Calculated properties

1. D022 NbPd3 (I4/mmm), Si substituting for Pd (site 2 of 2), 1 in 27: DFT-r2SCAN lattice constant a 3.878 Å, lattice constant c 8.109 Å, mean distance from the doped site to its 12 nearest neighbours 2.757 Å, change in volume per atom -0.153 %
2. YCoC (P4_2/mmc), N_C, 1 of 8 replaced: DFT-r2SCAN lattice constant a 3.636 Å, lattice constant c 6.867 Å, mean distance from the doped site to its 2 nearest neighbours 1.837 Å, change in volume per atom -0.521 %
3. Ca3MgO4 (Cmmm): DFT-HSE06 lattice constant a 6.603 Å, lattice constant b 9.329 Å, lattice constant c 3.303 Å
4. Ta2SnO6 (C2/m): DFT-HSE06 lattice constant a 10.02 Å, lattice constant b 3.850 Å, lattice constant c 7.523 Å, density 7.292 g/cm³, mean distance to the nearest neighbour 1.945 Å, β of the conventional cell 115.2 °